Compound & Symmetry & Case & Method & Remark & Result & observed \\
\hline
KAsZr2O6 & Amm2, orthorhombic & under an applied pressure of 6 GPa & TPSS & - & orientationally averaged effective hole mass (harmonic average) 1.830 m_0 & - \\
InPt9TiHf & I4/mmm, tetragonal & under an applied pressure of 4 GPa & optPBE-vdW & - & V/N 16.0 Å³ per atom & - \\
C14 Co2Ta & P6_3/mmc, hexagonal & (0001)-plane biaxial strain: +1%, cell clamped out of plane & PET-OMat-S (machine-learned potential) & - & elastic strain energy 3.883 meV atom⁻¹; ⟨σ∥⟩ (tension positive) 4.791 GPa & - \\
InRhZrMg & F-43m, cubic & - & r²SCAN & - & ρ_calc 7.702 g cm⁻³; average distance from each atom to its closest neighbor 2.858 angstrom; unit-cell parameter a 6.599 angstrom; average distance from the Rh site to its 8 nearest neighbors 2.858 angstrom & - \\
HfIrCu & Cmcm & - & r²SCAN & - & average DOS within approximately ±0.2 eV of the Fermi level 0.561 states/eV per atom; modulus of rigidity (Hill average) 69.45 GPa; Young's modulus (Voigt–Reuss–Hill average) 186.4 GPa; Poisson's ratio from the Hill-averaged bulk and shear moduli 0.342; aggregate compressional wave velocity VP 4.394 km s⁻¹; aggregate shear-wave velocity VS 2.154 km s⁻¹ & - \\
CaMoSe4 & I41/a & - & r²SCAN & - & formation energy per atom -0.84 eV/atom & - \\
y-Y2Si2O7 & - & ε_biax = +1% in the (001) plane & r²SCAN & - & me* 0.49 m_0 & - \\
Sc4BiSe3 & Pmmm & - & r²SCAN & - & computed E_gap 0.00 eV & - \\
Bi8SeS5Te6 & Pm, monoclinic & - & rev-vdW-DF2 & - & computed minimum direct energy gap 0.246 eV & - \\
ZrPb2O6 & P-3m1, trigonal & using the Ce2ZrO6 cell parameters & HSE06 & - & computed minimum direct energy gap 1.355 eV & - \\
Mn3CoNi4 & P4/mmm & -3% biaxial strain in the (001) plane & PBEsol & doubtful & elastic strain energy 17.54 meV atom⁻¹ & - \\
CaCu6Ga2 & P4/mmm & on the lattice of CaCu6Si2 & HSE06 & - & computed E_gap 0.00 eV & - \\
IrV8 & I4/mmm, tetragonal & - & r²SCAN & - & formation energy per atom -0.26 eV/atom & - \\
Ni2Co3Cu & Amm2, orthorhombic & - & PET-OMat-S (machine-learned potential) & without LO-TO splitting & highest phonon wavenumber at q = 0 (without LO–TO splitting) 289 cm⁻¹ & - \\
Co3Mn2Si & P6_3/mmc, hexagonal & using the Ti2Co3Si cell parameters & PBEsol+SOC & - & net magnetic moment μ 1.62 μ_B/atom & - \\
Al6C3N2 & R-3m, rhombohedral & - & PBEsol & - & elastic constant C44 94.34 GPa; Poisson's ratio from the Hill-averaged bulk and shear moduli 0.245; aggregate compressional wave velocity VP 10.12 km s⁻¹; aggregate shear-wave velocity VS 5.886 km s⁻¹; elastic Debye temperature θD 868.3 K & - \\
Sb7AlN4P4 & P3m1, trigonal & - & HSE12s & doubtful: the gap is so narrow that the bands may be crossed or inverted & computed E_gap 0.13 eV & - \\
In2B5P3As4 & R3m & at 3 GPa & PBEsol & - & average DOS within approximately ±0.4 eV of the Fermi level 0.209 states/eV per atom & - \\
C4H11NO2Se & Pmn21 & - & HSE06+D3 & - & me* 0.99 m_0 & - \\
Sn2AuCuCa & P1, triclinic & - & r2SCAN+D3(BJ) & doubtful: it includes the strain energy of another functional's geometry & relative energy E_rel (reference: P2/c ordering) 2.173 meV atom⁻¹ & - \\
Lu2TeS & P6_3/mmc, hexagonal & - & SCAN+rVV10 & - & V/N 22.3 Å³ per atom & - \\
SnPt4Zr4GeSi2 & Pm, monoclinic & -2.4% [001] uniaxial strain & r²SCAN & - & V/N 19.6 Å³ per atom & - \\
BaGe2 & P-3m1, trigonal & - & SG4 & - & computed E_gap 0.00 eV & BaGe2 (orthorhombic, Pnma): band gap 1.0 eV \\
Nb2CaLi2O7 & I4/mmm, tetragonal & - & HSE06 & - & computed minimum direct energy gap 3.498 eV & - \\
Lu3CaSe4 & Cmmm, orthorhombic & - & PBEsol & - & V/N 22.1 Å³ per atom & - \\
SmSI & R-3m & - & HSE06+D3(BJ) & - & net magnetic moment μ 1.67 μ_B/atom & - \\
AlMnB & Cmmm, orthorhombic & - & RPA@PBEsol & doubtful: it includes the strain energy of another functional's geometry & formation energy per atom -0.34 eV/atom & - \\
ZnGaAlSe4 & I-4 & - & optB86b-vdW & - & orientationally averaged effective hole mass (harmonic average) 0.361 m_0 & - \\
Zn3Cd2MgTe6 & Pmm2, orthorhombic & - & PBEsol & without LO-TO splitting & highest phonon wavenumber at q = 0 (without LO–TO splitting) 286 cm⁻¹ & - \\
Mn2B & I4/mcm, tetragonal & +1.5% [100] uniaxial strain & AM05 & - & average DOS within approximately ±0.2 eV of the Fermi level 0.797 states/eV per atom & - \\
Pt3O8 & R-3 & - & r²SCAN & - & V/N 10.7 Å³ per atom & - \\
C6H4ClN3 & P-1, triclinic & - & B3PW91 & - & computed E_gap 4.14 eV & - \\